Computed values

1. VCr3(1 1 0) surface (Cmcm, #63), slab thickness = 9.3 Å: DFT (r2SCAN) specific surface energy 3.57 J m⁻²